1. Cl at the Σ11 (113)[1-10] symmetric tilt grain boundary in fcc Ir, one solute atom per 0.86 nm²: RPBE (remark: only its sign in r2SCAN was checked against measurements) Rice-Wang ΔW_sep per solute, no solute migration to a better surface site after cleavage (< 0 embrittling) -5.11 eV
2. Al at the coincidence heterointerface of Rh(111) on Si-terminated 3C-SiC(111), one solute atom per 0.75 nm², with SiC strained 0.7% and 0.7% to fit a 4:3 surface-cell match at 30° rotation: RPBE (remark: the same calculation in r2SCAN missed its lab check; an idealized interface, with no sites tried inside the SiC; the conductor would break within itself first; includes a transfer of charge that parted faces wouldn't have) solute-induced change in the work of separation per solute atom in the Rice-Wang model, solute on the SiC side after fracture (negative = embrittling) 0.57 eV
3. interstitial O segregated to the (112)[1-10] STGB of the θ phase CuAl₂, 1 solute atom per 0.83 nm²: PBEsol (remark: not checked against measurements; the fracture surfaces are metastable) Rice-Wang strengthening energy per solute atom (positive = strengthening, negative = embrittling), solute in its most stable site on either fracture surface -0.27 eV
4. B at the coincidence interface of Rh(111) with TiN(001), one solute atom per 1.00 nm², matched at 16:11 surface cells, rotated by 4.3°, TiN strained by 2.4% and -0.8%: RPBE (remark: the same calculation in r2SCAN missed its lab check; an idealized interface, with no sites tried inside the TiN) free-surface minus interface segregation energy per solute atom (Rice-Wang, negative = embrittling), with the solute on the Rh fracture surface 0.75 eV
5. titanium at the coincidence-lattice interface of iridium (111) with the (0001) face of β-phase Si₃N₄, one solute atom per 1.60 nm², with Si₃N₄ strained 3.2% and 3.2% to fit a 25:3 surface-cell match at 30° rotation: RPBE (remark: the same calculation in r2SCAN missed its lab check; an idealized interface, with no sites tried inside the Si3N4; includes a transfer of charge that parted faces wouldn't have) solute-induced change in the work of separation per solute atom in the Rice-Wang model, solute on the Si₃N₄ side after fracture (negative = embrittling) 2.40 eV
6. Σ3 (112)[1-10] symmetric tilt CSL boundary in CsCl-type RuAl with Ru substituted by Cu, 1 solute atom per 0.87 nm²: PBEsol (remark: not checked against measurements) Rice-Wang strengthening energy per solute atom (positive = strengthening, negative = embrittling), solute in its most stable site on either fracture surface -0.98 eV
7. S_Al at the NiAl(110)//Ru(0001) CSL interface, solute coverage 1 atom per 0.93 nm², 8:15 coincidence cell, 30° rotation, Ru strained -0.2% and -2.2%: r2SCAN (remark: this method missed its lab check; an idealized interface, with no sites tried inside the Ru; the conductor would break within itself first) free-surface minus interface segregation energy per solute atom (Rice-Wang, negative = embrittling), with the solute on the Ru fracture surface -1.77 eV, change in work of separation per area for cleavage that leaves the solute on ruthenium -0.31 J/m^2
8. silicon impurity at the CSL Σ9 (221)[1-10] symmetric tilt boundary in fcc rhodium, 1 solute atom per 0.87 nm²: PBEsol (remark: only its sign in r2SCAN was checked against measurements) Rice-Wang strengthening energy per solute atom (positive = strengthening, negative = embrittling), solute in its most stable site on either fracture surface -0.44 eV
9. Nb at the Σ19 symmetric tilt grain boundary of bcc Mo with boundary plane (116) and tilt axis [1-10], 1 solute atom per 0.61 nm²: r2SCAN (remark: only its sign was checked against measurements) Rice-Wang ΔW_sep per solute, no solute migration to a better surface site after cleavage (< 0 embrittling) 0.35 eV, ΔW_sep (solute at its as-cleaved surface site) 0.09 J/m^2
10. C interstitial at the coincidence-lattice interface between Al₃Sc(111) and Ru(0001), solute coverage 1 atom per 0.87 nm², 3:13 coincidence cell, 16.1° rotation, Ru strained 2.7% and 2.7%: RPBE (remark: the same calculation in r2SCAN missed its lab check; an idealized interface, with no sites tried inside the Ru; the conductor would break within itself first) free-surface minus interface segregation energy per solute atom (Rice-Wang, negative = embrittling), with the solute on the Ru fracture surface -0.77 eV
11. S_Al at the Al₃Sc(111)//Ti(0001) CSL interface, solute coverage 1 atom per 0.87 nm², 1:4 coincidence cell, 0° rotation, Ti strained -1.6% and -1.6%: r2SCAN (remark: this method missed its lab check; an idealized interface, with no sites tried inside the Ti; the conductor would break within itself first) solute-induced change in the work of separation per solute atom in the Rice-Wang model, solute on the Al₃Sc side after fracture (negative = embrittling) -0.49 eV, change in interfacial work of separation ΔW_sep per area, solute on the Al₃Sc side after fracture -0.09 J/m^2
12. Cu substituting for Sc at the coincidence interface of Al3Sc(111) with two sheets of graphene, one solute per 0.87 nm² of interface, 3:16 surface-cell match, rotation angle 30°, graphene under 1.8% and 1.8% in-plane strain: r²SCAN+rVV10 (remark: the same calculation in r2SCAN missed its lab check; an idealized interface, with no sites tried inside the graphene) solute-induced change in the work of separation per solute atom in the Rice-Wang model, solute on the Al₃Sc side after fracture (negative = embrittling) 0.01 eV, change in interfacial work of separation ΔW_sep per area, solute on the Al₃Sc side after fracture 0.00 J/m^2
13. Pt impurity at the (10-12) symmetric tilt boundary with [1-210] tilt axis in hexagonal close-packed Ru, 1 solute atom per 0.69 nm²: RPBE (remark: only its sign in r2SCAN was checked against measurements) Rice-Wang ΔW_sep per solute, no solute migration to a better surface site after cleavage (< 0 embrittling) -0.25 eV
14. Co at the coincidence interface of Mo(110) with Ti-terminated TiN(111), one solute atom per 0.98 nm², matched at 14:13 surface cells, rotated by 0.8°, TiN strained by 0.2% and -2.7%: RPBE (remark: the same calculation in r2SCAN missed its lab check; an idealized interface, with no sites tried inside the TiN) free-surface minus interface segregation energy per solute atom (Rice-Wang, negative = embrittling), with the solute on the Mo fracture surface -0.23 eV
15. As at a Si site of the [001] Σ5 (310) symmetric tilt grain boundary in C1 (CaF2-type) NiSi₂, 1 solute atom per 0.92 nm²: RPBE (remark: not checked against measurements; the fracture surfaces are metastable; the cut leaves faces that lie above the crystal's plain ones) Rice-Wang strengthening energy per solute atom (positive = strengthening, negative = embrittling), solute in its most stable site on either fracture surface -0.78 eV
16. Mn substitution for Al at the coincidence-lattice interface between NiAl(110) and O-terminated α-quartz SiO₂(0001), one solute atom per 1.74 nm², with SiO₂ strained 2.9% and 0.8% to fit a 15:8 surface-cell match at 30° rotation: PBEsol (remark: the same calculation in r2SCAN missed its lab check; an idealized interface, with no sites tried inside the SiO2; the partner has distorted; the conductor would break within itself first; the fracture surfaces are metastable; the bare oxygen-rich face may have a lower form) solute-induced change in the work of separation per solute atom in the Rice-Wang model, solute on the NiAl side after fracture (negative = embrittling) -0.23 eV
17. interstitial C at the Σ5 (310)[001] symmetric tilt grain boundary in CsCl-type NiAl, one solute atom per 0.78 nm²: r2SCAN (remark: not checked against measurements; the host has moments that may be an artifact) Rice-Wang ΔW_sep per solute, no solute migration to a better surface site after cleavage (< 0 embrittling) -0.07 eV, ΔW_sep (solute at its as-cleaved surface site) -0.01 J/m^2, E_seg^FS of an interstitial solute from bulk NiAl, solute kept at its as-cleaved position (negative = bound) -2.07 eV
18. Ru at the Cu(111)/TaN(0001) coincidence interface with N-terminated WC-type TaN, one solute atom per 0.66 nm², with TaN strained -0.6% and -0.6% to fit a 4:3 surface-cell match at 30° rotation: RPBE (remark: the same calculation in r2SCAN missed its lab check; an idealized interface, with no sites tried inside the TaN; the fracture surfaces are metastable) free-surface minus interface segregation energy per solute atom (Rice-Wang, negative = embrittling), with the solute on the Cu fracture surface 0.40 eV
19. Ti at the Σ3 (111)[1-10] symmetric tilt grain boundary in fcc Al, one solute atom per 0.83 nm²: RPBE (remark: only its sign in r2SCAN was checked against measurements; may depend on the cell's size) Rice-Wang strengthening energy per solute atom (positive = strengthening, negative = embrittling), solute in its most stable site on either fracture surface 0.19 eV
20. N at the Cu/TiN coincidence interface (Cu(111) ∥ TiN(111), N-terminated), one solute atom per 0.66 nm², with TiN strained -2.4% and -2.4% to fit a 4:3 surface-cell match at 30° rotation: PBEsol (remark: the same calculation in r2SCAN missed its lab check; an idealized interface, with no sites tried inside the TiN) free-surface minus interface segregation energy per solute atom (Rice-Wang, negative = embrittling), with the solute on the Cu fracture surface -0.66 eV
21. interfacial Ti in the Ir(111)/SiO₂(0001) coincidence interface (crystalline SiO₂, α-quartz structure, O-terminated), one solute atom per 0.83 nm², with SiO₂ strained -0.4% and -0.4% to fit a 13:4 surface-cell match at 13.9° rotation: RPBE (remark: the same calculation in r2SCAN missed its lab check; an idealized interface, with no sites tried inside the SiO2; the partner has distorted; the fracture surfaces are metastable; the bare oxygen-rich face may have a lower form) free-surface minus interface segregation energy per solute atom (Rice-Wang, negative = embrittling), with the solute on the Ir fracture surface 1.83 eV
22. Ta at the coincidence interface of Ru(0001) with O-terminated α-quartz SiO2(0001), one solute atom per 0.82 nm², matched at 13:4 surface cells, rotated by 13.9°, SiO2 strained by -0.9% and -0.9%: RPBE (remark: the same calculation in r2SCAN missed its lab check; an idealized interface, with no sites tried inside the SiO2; a lower, rearranged form isn't counted; the fracture surfaces are metastable; the bare oxygen-rich face may have a lower form) free-surface minus interface segregation energy per solute atom (Rice-Wang, negative = embrittling), with the solute on the Ru fracture surface 1.57 eV
23. Ga at the Σ5 (310)[001] symmetric tilt grain boundary in fcc Cu, one solute atom per 0.81 nm²: RPBE (remark: only its sign in r2SCAN was checked against measurements) Rice-Wang strengthening energy per solute atom (positive = strengthening, negative = embrittling), solute in its most stable site on either fracture surface -0.20 eV
24. Zn at the Ru(0001)/TiN(111) coincidence interface with Ti-terminated TiN, one solute atom per 1.01 nm², with TiN strained 0.3% and 0.3% to fit a 16:13 surface-cell match at 13.9° rotation: PBEsol (remark: the same calculation in r2SCAN missed its lab check; an idealized interface, with no sites tried inside the TiN; the conductor would break within itself first) free-surface minus interface segregation energy per solute atom (Rice-Wang, negative = embrittling), with the solute on the Ru fracture surface -0.70 eV